Simulation summary

Crystal  Symmetry  Method  Mean distance between the bromine site and the 3 closest atoms [angstrom]
monoclinic CaCdBr4 (calcium cadmium bromide)  #12  PBE+D3(BJ)  2.848
monoclinic ScAgBr4 (scandium silver bromide)  #10  PBE+D3(BJ)  2.765